Computed values

Formula, Theory, Remark, Result
Au(111) on LaGaO3(120) (orthorhombic perovskite structure), r²SCAN+rVV10, -, interfacial distance 2.08 Å
cubic VTc(111)/trigonal Mg4Nb2O9(0001), r²SCAN+rVV10 with HSE06 band edges, this method failed a lab check: a barrier's change between two metals on one substrate, n-type barrier height 0.59 eV; p-type barrier height 4.65 eV
a-TaO1.52N0.65 on top of Si3Ge, dielectric-dependent PBE0, a learned potential made the glass; this method failed its lab check, theoretical insulator bandgap E_g 3.812 eV
PdAs2/Ge(001), r²SCAN with HSE06 band edges, this method failed its lab check, n-type barrier height 0.71 eV; p-type barrier height -0.05 eV
CuS/Ge(111), r2SCAN meta-GGA, -, interfacial energy γ -0.55 J/m²
Pt(111)/HfO2(101) (tetragonal zirconia type) interface, r²SCAN+rVV10, this method failed a lab check: a work of adhesion's change between two substrates, ideal work of separation 1.30 J/m²; work of adhesion W_ad (at most 2γ_metal) 1.30 J/m²; θ_c 112 deg
tetragonal Cu2WS4(001)/tetragonal NiSi3P4(100) interface, r²SCAN+rVV10, -, ideal work of separation 0.08 J/m²; shortest distance across the interface 3.21 Å; dipole potential step across the interface -0.11 eV
Zn/GaN(0001), r²SCAN with HSE06 band edges, this method failed its lab check, n-type barrier height 0.95 eV; p-type barrier height 2.21 eV
Er3Si5/Ga2AsP(001), r2SCAN meta-GGA, -, interfacial energy γ 0.04 J/m²
orthorhombic SnS(100) deposited on cubic InAs(110), r²SCAN+rVV10 with HSE06 band edges, -, ΔE_v (SnS relative to InAs) 0.07 eV; ΔE_c (SnS relative to InAs) 1.00 eV
monoclinic Y2GeO5(20-1) deposited on orthorhombic P(010), r²SCAN+rVV10 with HSE06 band edges, -, ΔE_v (Y2GeO5 relative to P) -4.18 eV; ΔE_c (Y2GeO5 relative to P) 1.29 eV
"PdSi/Si(111), with Y segregation", r²SCAN with HSE06 band edges, this method failed its lab check, n-type barrier height 0.67 eV; p-type barrier height 0.45 eV